Simulation summary

Within r²SCAN shifted to the HSE06 gap, Ga₂Ge₂O₇ [C2/m] is found to have a 589 nm refractive index for polarization 25° off the c-axis of 1.83, an index of refraction for b-polarized light (589 nm) of 1.83 and a principal refractive index at 589 nm (13° from a) of 1.87.